First-principles data

With DFT (PBEsol), we obtain for a single Cu adatom on Ta(110) with Pb in a quarter of its top layer (remark: the same calculation in r2SCAN+rVV10 missed its lab check on metal adatoms; the added element's arrangement is assumed) an adsorption energy relative to the free atom (negative = bound) of -3.638 eV.